First-principles data

Calculations on orthorhombic Fe4 Ge4 Hf3 (Immm, #71) with r2SCAN meta-GGA yield an average volume per atom of 15.4 Å3/atom.